DFT results

With LAK, we obtain for V_N[0] (next to 3 Al and 1 In) in InAl2N2P (P3m1) (vs. pure elements, 24 atoms/cell) (remark: doubtful: it includes the strain energy of another functional's geometry) a defect formation enthalpy ΔHf of 3.46 eV.
With DFT (PBE), we obtain for V_Pd[0] in a sheet of PtPdS4 (platinum palladium sulfide) (vs. pure elements, 36 atoms/cell) a defect formation enthalpy ΔHf of 3.02 eV.
With optB88-vdW, we obtain for Li_i[0] in B1 rubidium bromide (32-atom host supercell, Br-rich regime) (remark: doubtful: it includes the strain energy of another functional's geometry) a defect formation enthalpy ΔHf of 1.33 eV.
Calculations on a neutral Zn-on-Be antisite in BeZn3S4 (R3m) (32-atom cell, from the pure elements) with PET-OMAD-S (machine-learned potential) yield a defect formation enthalpy ΔHf of 0.28 eV.
With PBE+D3(BJ), we obtain for Se_W[0] (next to 6 Se) in WMoSe3Te (P3m1) (vs. pure elements, 36 atoms/cell) a defect formation enthalpy ΔHf of 4.24 eV.
Calculations on a neutral Si vacancy in SiGe2N4 (P21/m) (28-atom cell, from the pure elements) with DFT (PBEsol) yield a defect formation enthalpy ΔHf of 11.81 eV.
With r2SCAN meta-GGA, we obtain for V_O[0] (site 4 of 8) in NbWTi2O8 (niobium tungsten titanium oxide) (Pm) (vs. pure elements, 24 atoms/cell) a defect formation enthalpy ΔHf of 5.70 eV.
Calculations on a neutral Ru vacancy in RuO2 (P42/mnm) (24-atom cell, Ru-rich) with PET-MAD-S 1.6 (machine-learned potential) yield a defect formation enthalpy ΔHf of 4.01 eV.